{"formula": "Ga4AlP2As3", "sg": "R3m", "xc": "DFT-LDA", "average electron effective mass [m_e]": 0.09}
{"formula": "W3MoSe8", "sg": "P-6m2", "case": "on the lattice of W3MoS8", "xc": "rev-vdW-DF2", "average electron effective mass [m_e]": 0.35}
{"formula": "rhombohedral LiNbO₃", "sg": "R3c", "case": "1.5 GPa", "xc": "GGA-PBEsol", "remark": "doubtful", "average electron effective mass [m_e]": 1.06}
{"formula": "SrAl₂SnO₆", "sg": "R3", "xc": "GGA-PBE", "average electron effective mass [m_e]": 0.34}
{"formula": "InAlBN₃", "sg": "P3m1", "xc": "GGA-PBE", "average electron effective mass [m_e]": 0.26}
{"formula": "beta-LiAlH₄", "case": "uniaxial strain ε = -1% along [001]", "xc": "PBE+D3(BJ)", "average electron effective mass [m_e]": 0.50}
{"formula": "YLuSi₂O₇", "sg": "C2/m", "case": "under biaxial strain of -0.5% in the (100) plane", "xc": "r2SCAN+rVV10", "average electron effective mass [m_e]": 0.50}
{"formula": "InGaAlN₃", "sg": "P3m1", "xc": "PW91", "average electron effective mass [m_e]": 0.12}